Measurements on Ba2PrNbO6 (Fm-3m) find a density of 6.462 g/cm³. r2SCAN predicts that Ba2PrNbO6 (R-3) has a density of 6.25 g/cm³ and an energy above competing phases of -21 meV/atom. r²SCAN+D4 predicts that ScTe2 (P-3m1) has a density of 5.44 g/cm³ and a states at Fermi level of 0.611 per eV per atom. r2SCAN predicts that Ca2ThZrSb2 (P-4m2) has a density of 6.07 g/cm³, an energy above competing phases of 102 meV/atom, a cohesive energy of 4.33 eV/atom and a states at Fermi level of 0.26 per eV per atom. r2SCAN predicts that InAlS3 (Cc) has a density of 3.34 g/cm³, an energy above competing phases of -8 meV/atom and a cohesive energy of 3.98 eV/atom.